Relaxed structures from a DFT study of these cases:
- an O vacancy with added H near the interface of amorphous Al2O3 on β-Ga2O3(-201)
- an O vacancy near the interface of amorphous Al2O3 on β-Ga2O3(-201)

They can include metastable forms and reference structures, such as a clean host or a free molecule. Learned potentials proposed many of the starting structures, and made any amorphous part.

A periodic cell (Al48Ga60HO161, charge +1), relaxed in HSE06:
270
Lattice="10.5862 0 0 0.3246 10.5813 0 0 0 25.3893" pbc="T T T"
Al 0.454 9.95 0.031
Ga 5.958 8.697 0.121
Ga 3.666 6.667 0.218
Ga 7.826 0.156 0.425
Ga 9.87 2.263 0.358
Ga 1.678 4.245 0.443
O 3.366 4.864 0.817
O 5.437 6.953 0.771
O 7.599 9.087 1.026
O 0.981 2.679 1.081
O 0.391 5.525 1.073
O 4.755 9.96 1.106
O 9.586 0.478 1.179
O 3.879 1.917 1.24
O 6.202 4.023 1.158
O 8.384 6.142 1.169
O 6.645 1.441 1.262
O 2.604 7.697 1.292
O 10.481 8.501 1.317
O 1.84 10.435 1.32
O 8.813 3.392 1.421
Ga 6.444 5.896 2.006
Ga 4.332 3.768 2.078
Ga 2.069 1.607 2.231
Ga 1.032 7.193 2.244
Ga 8.682 8.033 2.181
Ga 3.208 9.283 2.16
Ga 5.064 0.797 2.41
Ga 7.264 2.906 2.475
Ga 9.372 4.952 2.478
Ga 10.838 10.114 2.627
O 4.931 5.318 3.112
O 7.109 7.368 3.141
O 2.756 3.218 3.155
O 3.312 0.39 3.297
O 5.503 2.525 3.333
O 9.89 6.718 3.262
O 7.663 4.637 3.364
O 2.067 6.036 3.433
O 4.28 8.192 3.422
O 1.48 8.836 3.409
O 9.249 9.456 3.447
O 0.617 1.084 3.482
O 6.446 10.26 3.513
O 8.315 1.773 3.605
O 10.515 3.936 3.575
Ga 3.78 6.499 3.946
Ga 5.981 8.538 4.006
Ga 7.787 0.106 4.146
Ga 10.001 2.27 4.141
Ga 1.653 4.362 4.061
Ga 3.204 0.505 5.15
Ga 9.765 6.868 5.13
Ga 5.393 2.628 5.187
Ga 7.572 4.753 5.207
Ga 1.391 8.943 5.243
O 4.9 0.946 5.724
O 9.271 5.199 5.735
O 0.856 7.271 5.744
O 7.08 3.072 5.763
O 3.072 9.422 5.755
O 4.247 3.817 5.95
O 1.506 4.475 5.933
O 3.679 6.591 5.863
O 5.869 8.69 5.898
O 7.694 0.242 5.992
O 2.078 1.698 5.97
O 9.881 2.381 5.997
O 6.426 5.941 5.961
O 8.619 8.036 5.953
O 10.808 10.15 5.99
Ga 4.866 5.365 6.929
Ga 1.908 6.22 6.949
Ga 4.108 8.333 6.935
Ga 0.511 1.127 6.97
Ga 8.119 2.013 7.01
Ga 2.693 3.235 6.956
Ga 10.3 4.133 6.985
Ga 7.063 7.475 6.95
Ga 9.236 9.578 6.967
Ga 6.263 10.462 6.968
O 9.325 0.766 8.003
O 6.56 1.422 8
O 0.93 2.893 7.995
O 8.741 3.56 8.017
O 3.123 5.002 7.969
O 0.354 5.653 8
O 5.281 7.104 7.985
O 2.531 7.772 7.951
O 7.462 9.21 7.989
O 4.723 9.872 7.979
O 1.548 0.068 8.216
O 3.73 2.182 8.22
O 5.897 4.315 8.234
O 8.087 6.416 8.226
O 10.265 8.521 8.211
Ga 3.251 0.491 8.743
Ga 1.376 8.964 8.729
Ga 5.424 2.625 8.767
Ga 7.59 4.75 8.796
Ga 9.783 6.847 8.774
Ga 0.811 3 9.846
Ga 3.021 5.086 9.819
Ga 5.207 7.195 9.843
Ga 7.364 9.326 9.847
Ga 9.21 0.877 9.853
O 0.316 1.326 10.416
O 2.509 3.428 10.418
O 6.88 7.653 10.438
O 9.045 9.783 10.42
O 4.677 5.548 10.471
O 3.138 0.586 10.617
O 5.335 2.72 10.636
O 1.869 6.272 10.608
O 9.692 6.981 10.649
O 1.264 9.075 10.599
O 6.198 10.509 10.633
O 8.063 2.071 10.653
O 10.242 4.186 10.652
O 7.5 4.874 10.68
O 4.047 8.355 10.678
Ga 2.44 7.841 11.544
Ga 1.352 0.246 11.63
Ga 6.503 1.47 11.633
Ga 3.56 2.316 11.607
Ga 0.282 5.728 11.612
Ga 4.653 9.94 11.649
Ga 8.683 3.619 11.669
Ga 5.768 4.479 11.675
Ga 7.894 6.618 11.737
Ga 10.082 8.708 11.67
O 1.996 1.789 12.635
O 4.23 3.826 12.644
O 10.705 10.243 12.634
O 4.744 1.129 12.702
O 6.981 3.302 12.743
O 6.265 6.064 12.701
O 0.801 7.439 12.679
O 8.535 8.164 12.686
O 2.867 9.577 12.667
O 9.16 5.448 12.769
O 7.514 0.409 12.855
O 9.72 2.545 12.852
O 1.34 4.667 12.867
O 5.656 8.866 12.881
O 3.276 6.789 13.136
Ga 9.214 0.863 13.358
Ga 0.819 2.975 13.394
Ga 3.077 4.92 13.41
Ga 7.348 9.321 13.447
Ga 5.093 7.239 13.504
Al 1.532 6.976 14.23
Al 2.765 9.788 14.432
Al 4.664 1.252 14.507
Al 6.935 3.425 14.544
Al 9.224 5.619 14.589
O 4.421 10.206 14.939
O 6.287 1.81 14.979
O 8.593 3.984 15.057
O 0.337 5.97 15.082
O 1.269 0.279 15.158
O 9.055 0.983 15.192
O 0.738 2.944 15.229
O 5.684 4.571 15.203
O 2.879 5.141 15.22
O 2.245 8.259 15.181
O 3.521 2.378 15.34
O 8.065 6.761 15.339
O 5.346 7.395 15.333
O 7.259 9.519 15.29
H 9.819 8.946 15.613
Al 6.478 6.106 15.905
Al 1.854 1.745 16.002
Al 7.262 0.754 16.141
Al 4.085 3.951 16.116
Al 9.633 2.824 16.211
Al 5.522 9.104 16.179
Al 10.422 10.452 16.262
Al 1.348 5.182 16.518
Al 8.369 8.391 16.538
O 5.593 0.193 17.038
O 7.94 2.379 16.985
Al 2.296 8.366 16.991
O 0.064 1.436 17.149
O 10.484 4.225 17.212
O 3.911 9.105 17.269
O 8.65 10.306 17.302
O 2.684 4.244 17.406
O 6.937 5.31 17.391
O 1.493 6.822 17.372
O 6.707 8.154 17.385
O 0.987 9.518 17.44
O 2.576 1.089 17.547
O 5.096 3.58 17.67
O 9.287 7.265 17.727
Al 4.062 0.187 17.922
Al 6.968 3.458 18.077
Al 1.053 0.489 18.299
Al 8.202 5.991 18.383
Al 3.813 4.164 18.739
Al 0.313 7.451 18.726
Al 7.748 0.55 18.9
Al 10.191 4.133 18.945
O 8.444 4.292 18.979
O 6.613 1.952 19.145
Al 6.587 8.294 19.164
O 10.667 5.778 19.571
O 2.075 7.943 19.625
O 4.351 0.478 19.666
O 4.147 5.604 19.677
O 7.46 6.832 19.741
O 4.884 8.376 19.728
O 7.512 9.649 19.757
O 9.117 0.71 19.928
O 0.445 2.898 19.863
O 10.282 8.619 19.939
O 1.143 0.203 19.959
O 3.461 2.97 19.986
Al 3.574 7.214 20.144
Al 5.202 2.1 20.278
Al 1.92 3.091 20.827
Al 4.391 9.754 20.808
Al 10.509 1.296 20.929
Al 1.211 9.138 20.862
Al 9.045 9.62 20.907
O 5.784 3.745 20.964
Al 0.3 5.839 21.325
Al 5.003 5.324 21.353
Al 7.966 6.512 21.417
O 1.643 4.679 21.672
O 9.217 5.25 21.845
O 4.067 6.885 21.816
O 2.894 9.45 21.77
O 8.637 8.043 21.94
O 10.591 10.258 21.936
O 5.4 1.494 21.965
O 1.554 1.845 21.958
O 0.89 7.338 22.009
O 6.382 6.262 22.083
O 5.52 9.345 22.09
O 9.482 2.225 22.253
O 8.134 10.558 22.342
Al 6.147 0.087 22.757
Al 5.59 3.152 22.764
O 4.266 4.419 22.764
Al 5.464 7.67 22.834
Al 8.873 3.747 22.914
Al 9.249 0.664 23.235
Al 2.628 4.775 23.174
O 7.174 3.707 23.491
Al 3.091 9.426 23.563
Al 1.72 1.736 23.683
Al 0.966 7.386 23.742
Al 8.613 8.309 23.688
O 6.902 7.987 23.988
O 3.039 0.548 24.101
O 2.037 3.424 24.149
O 2.183 6.149 24.217
O 9.854 7.056 24.247
O 4.253 8.178 24.191
O 1.516 8.965 24.267
O 0.225 1.041 24.366
O 5.257 2.427 24.404
O 9.731 4.165 24.417
O 9.406 9.741 24.412
O 6.179 10.513 24.506
O 8.251 1.683 24.686
Al 4.476 0.983 25.144
Al 6.805 2.882 25.145
Al 9.576 5.672 25.304

A periodic cell (Al48Ga60O162), relaxed in r2SCAN:
270
Lattice="10.5862 0 0 0.3246 10.5813 0 0 0 25.3893" pbc="T T T"
Al 0.407 9.98 0.052
Ga 3.631 6.687 0.239
Ga 5.913 8.72 0.17
Ga 7.776 0.191 0.442
Ga 9.836 2.273 0.393
Ga 1.638 4.259 0.502
O 3.336 4.885 0.802
O 5.398 6.975 0.782
O 7.577 9.102 1.017
O 0.937 2.688 1.103
O 0.356 5.554 1.071
O 4.718 9.989 1.106
O 9.542 0.503 1.188
O 6.162 4.064 1.177
O 8.345 6.176 1.16
O 6.616 1.478 1.267
O 3.838 1.944 1.256
O 2.557 7.741 1.263
O 10.45 8.531 1.291
O 1.804 10.464 1.312
O 8.744 3.434 1.368
Ga 6.414 5.916 2.028
Ga 4.304 3.796 2.096
Ga 1.003 7.22 2.247
Ga 8.654 8.053 2.194
Ga 3.17 9.303 2.181
Ga 2.045 1.626 2.255
Ga 5.031 0.822 2.443
Ga 7.232 2.932 2.506
Ga 9.341 4.983 2.482
Ga 10.813 10.138 2.648
O 2.722 3.25 3.142
O 4.902 5.338 3.119
O 7.084 7.387 3.138
O 3.286 0.403 3.301
O 5.475 2.545 3.34
O 9.869 6.745 3.25
O 7.642 4.659 3.363
O 2.046 6.057 3.407
O 4.258 8.209 3.403
O 1.466 8.853 3.399
O 9.227 9.47 3.442
O 0.599 1.101 3.489
O 10.491 3.95 3.544
O 6.433 10.271 3.493
O 8.306 1.786 3.582
Ga 3.755 6.519 3.965
Ga 5.957 8.552 4.021
Ga 1.626 4.39 4.072
Ga 7.767 0.123 4.155
Ga 9.984 2.292 4.158
Ga 9.753 6.883 5.133
Ga 3.197 0.519 5.166
Ga 5.383 2.643 5.205
Ga 7.564 4.767 5.219
Ga 1.384 8.953 5.249
O 4.901 0.952 5.722
O 9.271 5.205 5.73
O 0.852 7.277 5.737
O 7.081 3.078 5.759
O 3.07 9.428 5.752
O 2.06 1.721 5.947
O 4.224 3.845 5.921
O 1.483 4.494 5.933
O 6.407 5.969 5.926
O 3.66 6.614 5.865
O 8.603 8.061 5.929
O 5.859 8.713 5.9
O 7.689 0.262 5.993
O 9.869 2.395 6.001
O 10.793 10.169 5.963
Ga 2.684 3.251 6.946
Ga 4.859 5.381 6.916
Ga 7.06 7.485 6.942
Ga 4.102 8.345 6.948
Ga 0.507 1.134 6.965
Ga 8.119 2.02 7.02
Ga 10.295 4.146 6.997
Ga 1.898 6.237 6.962
Ga 9.237 9.585 6.963
Ga 6.265 10.469 6.976
O 9.335 0.762 8.002
O 6.568 1.423 8.01
O 0.936 2.893 7.989
O 8.748 3.56 8.028
O 3.125 5.008 7.958
O 0.357 5.657 8.02
O 5.291 7.107 7.972
O 2.534 7.777 7.966
O 7.476 9.213 7.985
O 4.73 9.874 7.987
O 1.54 0.076 8.213
O 3.724 2.197 8.205
O 5.894 4.335 8.218
O 8.085 6.429 8.218
O 10.26 8.53 8.219
Ga 3.251 0.499 8.73
Ga 5.424 2.639 8.746
Ga 1.376 8.969 8.746
Ga 7.593 4.758 8.794
Ga 9.781 6.852 8.793
Ga 0.839 2.996 9.837
Ga 3.035 5.097 9.804
Ga 5.232 7.192 9.828
Ga 7.403 9.309 9.84
Ga 9.242 0.863 9.852
O 0.338 1.33 10.45
O 2.531 3.442 10.439
O 4.687 5.554 10.495
O 6.898 7.649 10.466
O 9.071 9.778 10.467
O 3.163 0.591 10.607
O 5.363 2.724 10.623
O 1.874 6.285 10.592
O 4.066 8.362 10.644
O 1.268 9.085 10.627
O 6.24 10.504 10.621
O 8.105 2.073 10.654
O 10.274 4.181 10.66
O 7.522 4.876 10.684
O 9.685 6.971 10.684
Ga 2.471 7.839 11.526
Ga 1.38 0.24 11.634
Ga 6.543 1.464 11.591
Ga 3.602 2.308 11.573
Ga 5.8 4.475 11.649
Ga 0.31 5.727 11.596
Ga 4.689 9.927 11.599
Ga 8.723 3.614 11.656
Ga 10.104 8.706 11.723
Ga 7.922 6.609 11.751
O 2.062 1.777 12.644
O 2.922 9.567 12.641
O 4.792 1.113 12.677
O 7.02 3.294 12.73
O 4.301 3.777 12.679
O 6.313 6.029 12.743
O 0.813 7.426 12.697
O 8.556 8.144 12.744
O 10.741 10.244 12.706
O 9.174 5.373 12.804
O 7.535 0.454 12.885
O 9.75 2.571 12.917
O 1.372 4.691 12.889
O 5.668 8.879 12.893
O 3.316 6.775 13.101
Ga 9.236 0.879 13.385
Ga 0.888 2.97 13.361
Ga 3.14 4.917 13.359
Ga 7.373 9.345 13.432
Ga 5.129 7.23 13.479
Al 1.553 6.913 14.218
Al 4.68 1.269 14.441
Al 2.867 9.758 14.384
Al 6.926 3.439 14.486
Al 9.256 5.457 14.594
O 1.371 0.33 15.018
O 6.267 1.878 15.02
O 4.463 10.25 14.994
O 0.339 5.903 15.103
O 2.361 8.209 15.111
O 0.83 2.944 15.233
O 8.57 3.839 15.198
O 5.681 4.554 15.196
O 2.902 5.14 15.199
O 9.08 1.03 15.282
O 3.563 2.384 15.303
O 8.066 6.583 15.321
O 5.404 7.394 15.344
O 7.183 9.685 15.25
Al 6.447 6.045 15.904
O 9.755 9.004 15.855
Al 7.193 0.746 16.036
Al 1.978 1.742 15.991
Al 10.806 10.353 16.01
Al 4.084 3.945 16.076
Al 9.78 2.675 16.173
Al 5.654 9.096 16.157
Al 1.357 5.069 16.449
Al 8.617 7.905 16.483
Al 2.513 8.262 16.898
O 0.146 1.32 17.11
O 5.739 0.153 17.168
O 10.502 4.092 17.217
O 1.433 9.577 17.2
O 1.634 6.742 17.316
O 6.946 8.123 17.341
O 4.109 9.024 17.273
O 7.851 1.898 17.359
O 2.65 4.151 17.366
O 6.837 5.252 17.44
O 2.683 1.098 17.55
O 5.038 3.541 17.651
O 9.376 6.775 17.669
Al 4.139 0.156 17.942
Al 6.845 3.419 18.13
Al 1.148 0.389 18.268
Al 8.109 5.869 18.456
Al 0.4 7.27 18.575
Al 3.752 4.16 18.716
O 10.265 8.95 18.657
Al 10.173 4.097 18.935
Al 7.59 0.884 19.004
O 8.402 4.183 18.986
Al 6.628 8.362 19.099
O 6.41 2.121 19.343
O 10.741 5.712 19.581
O 7.481 9.803 19.64
O 4.293 0.494 19.706
O 4.093 5.614 19.652
O 7.486 6.899 19.739
O 1.98 7.912 19.663
O 4.901 8.39 19.712
O 0.411 2.894 19.895
O 1.058 0.166 19.95
O 9.024 0.819 19.951
O 3.374 3.014 20.009
Al 3.546 7.235 20.104
O 10.083 8.619 20.093
Al 5.001 2.171 20.407
Al 4.369 9.752 20.824
Al 10.474 1.335 20.927
Al 1.853 3.139 20.88
Al 1.173 9.15 20.931
Al 8.886 9.809 20.972
O 5.669 3.807 21.065
Al 0.278 5.875 21.335
Al 4.933 5.389 21.401
Al 7.928 6.624 21.447
O 1.599 4.716 21.731
O 9.17 5.342 21.825
O 4.018 6.953 21.788
O 2.857 9.478 21.784
O 10.505 10.328 21.943
O 1.53 1.85 21.974
O 0.798 7.422 22.003
O 8.523 8.188 21.981
O 5.226 1.56 22.061
O 6.338 6.331 22.074
O 5.516 9.387 22.093
O 7.708 0.167 22.323
O 9.458 2.304 22.252
Al 6.055 0.174 22.799
Al 5.524 3.237 22.852
Al 8.831 3.82 22.915
O 4.224 4.537 22.87
Al 5.421 7.72 22.859
Al 2.567 4.81 23.249
Al 9.187 0.76 23.267
O 7.14 3.776 23.52
Al 3.046 9.465 23.593
Al 1.685 1.759 23.711
Al 0.903 7.438 23.755
Al 8.547 8.342 23.757
O 6.841 8.004 24.024
O 3.011 0.582 24.121
O 1.999 3.438 24.186
O 2.108 6.21 24.217
O 9.794 7.099 24.247
O 4.204 8.215 24.186
O 1.452 9.023 24.248
O 0.18 1.076 24.372
O 9.722 4.237 24.38
O 9.336 9.801 24.396
O 5.239 2.475 24.463
O 6.147 10.549 24.531
O 8.22 1.725 24.683
Al 4.445 1.018 25.185
Al 6.802 2.937 25.196
Al 9.541 5.705 25.309
